Pd₂CuAg in R3̄m, no. 166, pH: 0; r2SCAN; potential for electrochemical adsorption of oxygen at the r2SCAN level 0.68 V; electrosorption valency of O (r2SCAN) -1.9; potential for electrochemical adsorption of OH at the r²SCAN level 0.84 V; r²SCAN electrosorption valence of adsorbed OH -1.0